formula & space group & case & theory & result \\
\hline
PtAg3 & Pm-3m & -1% strain applied along the [001] axis & vdW-DF2 & lowest zone-center optical phonon frequency (negative if imaginary) 84.00 cm⁻¹ \\
Sn2SiGe3 & P3m1 & - & DFT-PBEsol & lowest zone-center optical phonon frequency (negative if imaginary) 40.21 cm⁻¹ \\
BaSrCdAs2 & Cmc21 & ε_biax = -3% in the (001) plane, all other strains zero & DFT (r2SCAN) & lowest zone-center optical phonon frequency (negative if imaginary) 63.75 cm⁻¹ \\
AgCNS & Pnnm & - & DFT-PBEsol & lowest zone-center optical phonon frequency (negative if imaginary) 18.15 cm⁻¹ \\
AgCd2InS4 & I-42m & at 1.5 GPa & DFT (LDA) & lowest zone-center optical phonon frequency (negative if imaginary) 37.35 cm⁻¹ \\
greenockite (cadmium sulphide) & - & -1.5% strain applied along the [1-100] axis & Stillinger-Weber (force field) & lowest zone-center optical phonon frequency (negative if imaginary) 96.28 cm⁻¹ \\
NbVW & Imma & - & hybrid DFT (HSE06) & lowest zone-center optical phonon frequency (negative if imaginary) 147.3 cm⁻¹ \\
NaGaIn2I6 & R-3 & - & DFT-PBEsol & lowest zone-center optical phonon frequency (negative if imaginary) 38.92 cm⁻¹ \\
Ag4Cd & Immm & - & PET-MAD-S 1.6 (machine-learned potential) & lowest zone-center optical phonon frequency (negative if imaginary) 56.06 cm⁻¹ \\
MoCoRh5In & Pmmm & - & DFT-PBEsol & lowest zone-center optical phonon frequency (negative if imaginary) 121.2 cm⁻¹ \\
Cs2LiIrCl6 & Fm-3m & - & DFT (r2SCAN) & lowest zone-center optical phonon frequency (negative if imaginary) 35.99 cm⁻¹; one-third of the trace of the high-frequency dielectric tensor 3.275; isotropically averaged refractive index n(λ → ∞) 1.810; refractive index difference ne − no 0.000 \\
SrCa2NSb & P4/mmm & - & DFT (r2SCAN) & lowest zone-center optical phonon frequency (negative if imaginary) 76.07 cm⁻¹ \\